Compound, Symmetry, Case, Theory, Volume [Å³/atom]
Pb3HgS4, P1, -, r2SCAN meta-GGA, 26.4
NbMoIr6, P-6m2, +0.8% [1-100] uniaxial strain, GGA-PBEsol, 14.5
Mg2SeS, Pmc2_1, -, GGA-PBEsol, 24.3
KBaMo6Se6, P-6, -, GGA-PBEsol, 21.8